MgMn2Rh2P4 in P-3m1; r2SCAN+rVV10; net magnetization: 0.00 μB per atom